First-principles data

diamond cubic Si, S<sub>Si</sub>–C<sub>Si</sub> center, total magnetic moment 1 μB for q = +1 and 0 μB for q = 0
functional: HISS
remark: such barriers missed their lab check, and real ones can be far lower
ΔE<sub>b</sub> for electron capture, q = +1 (classical, from potential energy curves along the configuration coordinate): 0.62 eV
Marcus electron-capture barrier, q = +1: 0.54 eV
Marcus activation energy for hole capture by the defect in charge state 0: 0.42 eV

HfZrO4 (Pc), C on O's site next to La on Zr's site, polar orthorhombic phase, Hf and Zr in alternate (001) planes, charge -1, on the O site with 2 Hf at 2.13 to 2.25 Å and 2 Zr at 2.13 to 2.26 Å
functional: r²SCAN
remark: such values missed their lab check
initial-state O 1s core-level binding-energy shift relative to the perfect crystal (single atom 2.4 Å from the defect center, lower value of the 2 inequivalent sites at that distance): -0.33 eV
initial-state O 1s core-level binding energy shift relative to the pristine crystal for an atom 2.4 Å from the defect center (higher value of 2 inequivalent site types at that distance): -0.24 eV
initial-state shift in O 1s core-electron binding energy (ΔCEBE) from its perfect-crystal value, for a single atom 2.7 Å from the defect center: 0.07 eV
initial-state O 1s core-level binding-energy shift relative to the perfect crystal (single atom 2.8 Å from the defect center, lower value of the 2 inequivalent sites at that distance): -0.39 eV
initial-state O 1s core-level binding energy shift relative to the pristine crystal for an atom 2.8 Å from the defect center (higher value of 2 inequivalent site types at that distance): 1.40 eV
initial-state shift in O 1s core-electron binding energy (ΔCEBE) from its perfect-crystal value, for a single atom 3.0 Å from the defect center: -0.47 eV

single tantalum adatom at an A-type step, with its square microfacet, on Ni(111)
functional: r²SCAN+rVV10
remark: this method missed its lab check on metal adatoms; the adatom is metastable, as it's lower once it enters or rearranges the surface
step-foot adsorption energy, E<sub>ads</sub> = E(slab+atom) − E(slab) − E(atom): -7.733 eV

gas-phase abstraction Sc(Me-amd)3 + H → Sc(CH3NC(CH3)NCH2)(Me-amd)2 + H2, Me-amd: N,N'-dimethylacetamidinate
functional: transition-state theory with Eckart tunneling on PW6B95-D3(BJ)//ωB97X-D3(BJ)
remark: not checked against measurements
log10 k<sub>HPL</sub> at 100 °C (k in cm³/molecule/s): -10.3
log10 k<sub>HPL</sub> at 200 °C (k in cm³/molecule/s): -10.3
log10 k<sub>HPL</sub> at 300 °C (k in cm³/molecule/s): -10.3
log10 k<sub>HPL</sub> at 400 °C (k in cm³/molecule/s): -10.2

WOCl<sub>4</sub>* dissociation into WCl<sub>4</sub>* and O* on the Si-terminated (112) surface of tetragonal WSi<sub>2</sub> with 5.6 preadsorbed I atoms per nm², surface cell area 1.24 nm²
functional: r²SCAN+rVV10//rev-vdW-DF2
remark: the same calculation in rev-vdW-DF2 missed its lab check on clean surfaces' barriers; the layer has a lower arrangement that the search missed; the barrier may be too high, as the path starts above the reactants' lowest state; the surface itself rearranges; the layer rearranges into a higher form than its reference, and a lower one may exist; may include a further rebuilding of the surface; the clean surface was searched harder than the layer; it binds differently on the clean surface
transition-state destabilization relative to the clean surface, both energies referenced to the gas (positive = less stable): 1.99 eV

ZnO:As (P63mc, [As] = 1.2×10²¹ cm⁻³, 2.78% of Zn sites), periodic neutral doping, host r2SCAN lattice, single mirror plane at the site, without spin-orbit coupling
functional: r²SCAN
remark: not checked against measurements; another form is close in energy, and other methods may prefer it
doping shift ΔE<sub>v</sub> of the lowest-energy component of the split VB edge: -0.029 eV
spectral weight in the lowest-energy level arising from valence band edge splitting: 42 %
change in energy with doping of the next-to-lowest level arising from valence band edge splitting: 0.022 eV
Bloch spectral weight of the second level of the split VBM in order of increasing energy: 40 %

amorphous In-Zn oxide (In:Zn = 1:1), H atom (neighbours Zn at 1.65 Å (which has 3 O), In at 1.82 Å (4 O); nearest O at 2.72 and 2.91 Å) at an O vacancy holding one H (charge +1; as H on metal; the missing O was bonded to 1 In and 2 Zn; nearest metals Zn at 1.8 Å, In at 2.1 Å, Zn at 2.4 Å, Zn at 3.4 Å and Zn at 3.5 Å)
functional: r²SCAN
remark: such values missed their lab check, which had only other elements; a learned potential made the glass; the structure isn't a minimum in HSE06
²H quadrupole coupling constant C_Q: 0.062 MHz
electric field gradient asymmetry parameter: 0.53

2H-stacked MoTe<sub>2</sub> (P63/mmc) in which silicon substitutes for 2.08% of the tellurium atoms (impurity density 5.4×10²⁰ cm⁻³), layered bulk, periodic dopants (q = 0), undoped r2SCAN+rVV10 cell, w/o SOC
functional: LAK on r²SCAN+rVV10 geometries
remark: not checked against measurements
theoretical energy gap change due to doping, between the band edges of host character: 0.021 eV

zinc-blende SiGe (F-43m), Hg on Si's site, an ordered alloy, charge -1, spin 1/2, about Cs symmetry, nucleus: Ge with 3 Si at 2.37 to 2.38 Å and 1 Hg at 2.63 Å, with the most spin
functional: HSE06
remark: sensitive to the k-mesh
spin density integrated over the atom's Voronoi cell: 0.294 electrons
s-orbital spin population in the atom's PAW sphere: 0.016 electrons
N<sub>p</sub>↑ − N<sub>p</sub>↓ in the atom's PAW sphere: 0.159 electrons
d-projected spin magnetization within the atom's PAW sphere: 0.001 electrons

amorphous SiO<sub>2</sub> with 1.4 free OH groups per square nanometre, ligand transfer O* + POCl3 → O-POCl2* + Cl*, which hands Cl to a top Si atom (originally bonded to 4 O), 1.45 nm² surface cell
functional: r²SCAN+rVV10
remark: not checked against measurements; one patch of a glass that a learned potential made; the site is in a strained three-membered ring; the surface is metastable, as it has a lower form
reactant adsorption energy before reaction (negative means binding): -0.83 eV
reaction energy ΔE<sub>r</sub> from the isolated reactants to the product: -2.06 eV

[Cu(HO<sub>2</sub>)(H<sub>2</sub>O<sub>2</sub>)(O<sub>2</sub>)(H<sub>2</sub>O)] in water, square planar, triplet, ligand bound by 2 O and 1 OH, protonated at O ×2 and coordinated O; ligand, in any protonation state: peroxide
functional: B3LYP-D4/C-PCM with 12 explicit outer waters
remark: a ligand is largely a radical, so the oxidation state is only formal; a species may have a lower form; a species often fell apart among outer waters
average distance from copper to the oxygen donor atoms of the ligand: 1.978 Å
mean bond length from Cu to the ligand's OH: 2.177 Å
average Cu–OH₂ bond length: 1.984 Å
number of solute–outer water hydrogen bonds with the solute as donor: 4
total number of HBs accepted from the outer solvating waters: 5

interstitial H in amorphous In2O3 (in cells of 150 atoms), number of atoms: 150, sample index: 2
functional: r²SCAN
remark: a learned potential made the glass; the activation energy is too high, to judge by measurements on In-Ga-Zn oxides
E<sub>m</sub> (long-range, from the deepest site), q = +1: 1.45 eV